DFT results

At the r2SCAN+rVV10 level, a single Pb atom adsorbed on Si(111) with a monolayer of Cl (one atop each top-layer Si atom) (remark: may depend on the cell and k-mesh) shows a nearest-neighbour distance to Cl at the saddle point for the most facile hop of 2.74 angstrom, a height above the topmost atom of the clean surface at the saddle point of the lowest-barrier hop of 0.66 angstrom and an adatom spin moment magnitude (Hirshfeld) at the lowest-barrier hopping saddle point of 0.50 μB.